| formula | case | theory | shortest Si–Te bond length, q = +2 [angstrom] | Δr(Si) from the lattice site, q = +2 [angstrom] | shortest Si–Te bond length, q = +1 [angstrom] | Δr(Si) from the lattice site, q = +1 [angstrom] | shortest Si–Te bond length, q = 0 [angstrom] | Δr(Si) from the lattice site, q = 0 [angstrom] |
|---|---|---|---|---|---|---|---|---|
| ZnTe | Si replacing Zn | DFT-HSE06 | 2.56 | 0.00 | 2.62 | 0.08 | 2.64 | 1.82 |